DFT results

orthorhombic Pt3Ag7 (space group Amm2)
functional: DFT (r2SCAN)
real permittivity ε′ at 633 nm: -8.0
ε″(633 nm): 18

tetragonal Mg3NiPd2 (space group P4/mmm)
functional: DFT (r2SCAN)
real permittivity ε′ at 633 nm: -9.2
ε″(633 nm): 10